First-principles data

According to r²SCAN+rVV10, trigonal Zn26SnTe27 in P3m1, No. 156 has a magnetization M of 0.00 μB/atom.
According to r2SCAN, orthorhombic CoIrSi in Pnma, No. 62 has a magnetization M of 0.46 μB/atom.